B19 MoIr (Pmma) (300 K) was studied in r²SCAN, where its median vg (heat carriers, lowest-κ direction) equals 1.6 km/s and its median lifetime of heat-carrying phonons along the direction of lowest thermal conductivity equals 21 ps.

KCr3S5 (C2/m) (at 300 K) was studied in r²SCAN, where its median vg (heat carriers, lowest-κ direction) equals 1.5 km/s and its median lifetime of heat-carrying phonons along the direction of lowest thermal conductivity equals 15 ps.

Within r²SCAN, NaYS2 (R-3m) (at 600 K) is found to have a median velocity of phonons carrying heat along the best-conducting direction of 2.1 km/s and a median relaxation time of heat-carrying phonons along the highest-κ direction of 2.7 ps.

Within r²SCAN, AgGa5Se4S4 (P-42m) (300 K) is found to have a median velocity of phonons carrying heat along the best-conducting direction of 1.4 km/s and a median relaxation time of heat-carrying phonons along the highest-κ direction of 13 ps.

BaAu2SiSe4 (I222) (300 K) was studied in r2SCAN+rVV10, where its median velocity of phonons carrying heat along the best-conducting direction equals 1.0 km/s and its median relaxation time of heat-carrying phonons along the highest-κ direction equals 8.6 ps.

Sm2(CN2)3 (C2/m) (300 K) was studied in r²SCAN, where its median vg (heat carriers, lowest-κ direction) equals 2.0 km/s and its median lifetime of heat-carrying phonons along the direction of lowest thermal conductivity equals 14 ps.

nickel phosphorus triselenide (C2/m) (600 K) was studied in r2SCAN+rVV10, where its median velocity of phonons carrying heat along the best-conducting direction equals 2.3 km/s and its median relaxation time of heat-carrying phonons along the highest-κ direction equals 10 ps.

Within r²SCAN, BeB2C2 (Pmmn) (300 K) is found to have a median vg (heat carriers, lowest-κ direction) of 5.5 km/s and a median lifetime of heat-carrying phonons along the direction of lowest thermal conductivity of 21 ps.

Within r2SCAN+rVV10, PbVO3Cl (Pnma) (300 K) is found to have a median velocity of phonons carrying heat along the best-conducting direction of 3.7 km/s and a median relaxation time of heat-carrying phonons along the highest-κ direction of 0.81 ps.

Within r2SCAN+U, ZnCo4O8 (C2/m) (600 K) is found to have a median velocity of phonons carrying heat along the best-conducting direction of 3.3 km/s and a median relaxation time of heat-carrying phonons along the highest-κ direction of 1.0 ps.

Within r²SCAN, MgPt(BO3)2 (R-3) (600 K) is found to have a median vg (heat carriers, lowest-κ direction) of 2.0 km/s and a median lifetime of heat-carrying phonons along the direction of lowest thermal conductivity of 9.4 ps.

Within r2SCAN+rVV10, 2H-WS2 (P63/mmc) (at 300 K) is found to have a median vg (heat carriers, lowest-κ direction) of 1.0 km/s and a median lifetime of heat-carrying phonons along the direction of lowest thermal conductivity of 56 ps.

Within r²SCAN, SrAg(SO4)2 (P-1) (300 K) is found to have a median velocity of phonons carrying heat along the best-conducting direction of 1.9 km/s and a median relaxation time of heat-carrying phonons along the highest-κ direction of 2.1 ps.

Ag2CdO4 (I4_1/amd) (600 K) was studied in r²SCAN, where its median velocity of phonons carrying heat along the best-conducting direction equals 3.4 km/s and its median relaxation time of heat-carrying phonons along the highest-κ direction equals 2.5 ps.

Within r²SCAN, O3-NaRhO2 (600 K) is found to have a median vg (heat carriers, lowest-κ direction) of 2.2 km/s and a median lifetime of heat-carrying phonons along the direction of lowest thermal conductivity of 9.8 ps.

monoclinic zinc tungstate (300 K) was studied in r²SCAN, where its median velocity of phonons carrying heat along the best-conducting direction equals 2.2 km/s and its median relaxation time of heat-carrying phonons along the highest-κ direction equals 4.9 ps.